Calculated properties

rSCAN gives neutral Vac_{N} in willemite-II Si₃N₄ (I4̄3d, cubic) (28 atoms per supercell) a total spin magnetic moment of the cell of 1 Bohr magnetons and a highest spin magnetic moment among all atomic sites of 0.111 Bohr magnetons.

r2SCAN+D3(BJ) predicts that a neutral Se vacancy (site 3 of 3) in HfSnSSe3 (P3m1) (24-atom cell) (remark: doubtful: the moment doesn't fit the electron count, so bands are partly filled on this k-mesh) has a total spin magnetic moment of the cell of 1.452 Bohr magnetons and a highest spin magnetic moment among all atomic sites of 0.218 Bohr magnetons.

PBE+U gives neutral Se_{P} in a sheet of MnP₂GeSe₆ (30 atoms per supercell) a total spin magnetic moment of the cell of 14 Bohr magnetons and a highest spin magnetic moment among all atomic sites of 4.386 Bohr magnetons.

PBEsol gives In_{W} (site 3 of 4) in W₄S₅Se₃ (Pm, monoclinic) (12.5% In doping) (remark: doubtful: the moment doesn't fit the electron count, so bands are partly filled on this k-mesh) a total spin magnetic moment of the cell of 0.781 Bohr magnetons and a highest spin magnetic moment among all atomic sites of 0.119 Bohr magnetons.